DFT (r2SCAN) run on Rh2CrSi (space group Cmcm, no. 63) finished: resistivity times mean free path along worst axis = 35.3 ×10⁻¹⁶ Ω m²
hybrid DFT (HSE06) run on Rb2MgBr4 (space group P2_1/m, no. 11) finished: calculated least direct gap = 5.31 eV, calculated band gap with spin-orbit coupling = 5.24 eV
DFT (r2SCAN) run on Ni6SbTe2 (space group I4mm) finished: nearest neighbours (Ni–Te) = 2.48 Å, nearest neighbours (Ni–Ni) = 2.58 Å, nearest neighbours (Ni–Sb) = 2.58 Å
DFT (r2SCAN) run on Zr3Fe3CuGe2 (space group P-62m, no. 189) finished: absorption of a small sphere in water (400 to 700 nm) = 13 μm²/μm³, absorption of a small sphere in water (700 to 1350 nm) = 5.1 μm²/μm³
DFT (r2SCAN) run on CaAu3Al7 (space group R-3c) finished: unscreened plasma energy of free electrons = 3.85 eV, least unscreened plasma energy over polarisations = 3.17 eV, lowest plasmon = 15.23 eV, sunlight absorbed by an opaque piece = 40 %, daylight through a 10 nm film = 17 %, width of hyperbolic range = 0.00 eV
DFT (r2SCAN) run on YIn2Sn (space group I-4m2, no. 119) finished: mean Bader basin volume (Y) = 17.3 Å³, mean Bader basin volume (In) = 26.5 Å³, mean Bader basin volume (Sn) = 29.9 Å³
DFT (r2SCAN) run on SrLa5Zn6 (space group Cmmm, no. 65) finished: calculated band gap = 0.00 eV
DFT (r2SCAN) run on AcBeGaO4 (space group I-4, no. 82) finished: r2SCAN gap without the coupling = 4.32 eV
r2SCAN + spin-orbit coupling run on NaAuI6 (space group P-1, no. 2) finished: valence spin splitting = 0.00 meV, valence spin splitting coefficient α = 0.00 eV Å, conduction spin splitting = 0.00 meV, conduction spin splitting coefficient α = 0.00 eV Å
DFT (r2SCAN) run on SrAu2Ga2 (space group I4/mmm, no. 139) finished: nearest neighbours (Ga–Ga) = 2.58 Å, nearest neighbours (Au–Ga) = 2.62 Å, nearest neighbours (Sr–Au) = 3.44 Å
r2SCAN+rVV10 shifted to the HSE06 gap run on Rb2NaTlP2 (space group Ibam, no. 72) finished: refractive index at long wavelengths = 2.74, electronic permittivity = 7.51, refractive index at 589 nm = 3.37, birefringence at long wavelengths = 0.214, birefringence at 589 nm = 0.420, onset of direct absorption at 1 per μm = 1.51 eV
DFT (r2SCAN) run on Ca3Ni4Zn2 (space group C2/m) finished: reflectance (450 nm) = 53 %, reflectance (550 nm) = 55 %, reflectance (633 nm) = 57 %, reflectance (650 nm) = 57 %